Computed values

We ran PBEsol on Al2GaBN4 in P3m1 and found that its electron band mass is 0.33 m₀.

We ran PBE on TiZrSrBaO6 in Pmm2 (+1.5% axial strain in the [001] direction) and found that its electron band mass is 0.68 m₀.

We ran rev-vdW-DF2 on AlGa2BN4 in P-6m2 and found that its electron band mass is 0.32 m₀.

We ran PBEsol on Al4P3As in Amm2 and found that its electron band mass is 0.30 m₀.

We ran rev-vdW-DF2 on MnPS3 in C2/m (+0.75% axial strain in the [010] direction) and found that its electron band mass is 1.83 m₀.

We ran r2SCAN+rVV10 on GeBi3InSe7 in P3m1 (remark: doubtful) and found that its electron band mass is 0.18 m₀.

We ran PBEsol on Ti2ZrBa3O9 in Pmm2 (-0.8% axial strain in the [010] direction) and found that its electron band mass is 0.71 m₀.

We ran PBEsol on tetragonal TiPbO3 in P4mm (+1% biaxial strain parallel to (001)) (remark: doubtful) and found that its electron band mass is 0.77 m₀.

We ran PBE+D3(BJ) on SnPtS2Se2 in P-3m1 (remark: doubtful: the gap is so narrow that the bands may be inverted) and found that its electron band mass is 0.32 m₀.

When AlAgO2 in R-3m is calculated with LDA, the electron band mass is 0.32 m₀.

When ZrO2 in Pca21 (-1% biaxial strain parallel to (001)) is calculated with r2SCAN (remark: doubtful), the electron band mass is 1.26 m₀.

When GaNaK2P2 in Ibam (+1.5% axial strain in the [010] direction) is calculated with PBE+D4, the electron band mass is 0.17 m₀.

When YSc2InN4 in R3m is calculated with PBEsol, the electron band mass is 0.40 m₀.

When GaIn3S6 in R3 (-1.5% biaxial strain parallel to (0001)) is calculated with r2SCAN, the electron band mass is 0.11 m₀.

We ran LDA on rutile HfO2 in P42/mnm and found that its electron band mass is 0.72 m₀.

We ran rev-vdW-DF2 on Ga2PI in R3m and found that its electron band mass is 0.31 m₀.

We ran LDA on Ta2LiNaO4 in P-3m1 (remark: doubtful) and found that its electron band mass is 0.82 m₀.

When Al5GaPSb4As in Pm (-0.75% biaxial strain parallel to (100)) is calculated with PBE, the electron band mass is 0.13 m₀.

When SnGeHf2O8 in Cmm2 (pressurized to 4 GPa) is calculated with PBE, the electron band mass is 0.42 m₀.

We ran r2SCAN on Hf3Na2Cl8 in R3m (remark: doubtful) and found that its electron band mass is 1.32 m₀.

We ran PBE on SiC in P3m1 and found that its electron band mass is 0.35 m₀. Experimentally, SiC (alpha, wurtzite, P63mc) has an electron mass of 0.6 m_e (300 K).

When rutile TiO2 ([001], [100] shear strain component = +3%) is calculated with PBE (remark: doubtful), the electron band mass is 0.87 m₀. Measurements on unstrained TiO2 (anatase, I41/amd) find an electron mass of 1 m_e (smallest effective mass, slightly oxygen-deficient).

When HfSi3C4 in P3m1 is calculated with PBE (remark: doubtful), the electron band mass is 0.83 m₀.

When Tl2Na3Ag3Se4 in Cm is calculated with r2SCAN (remark: doubtful), the electron band mass is 0.56 m₀.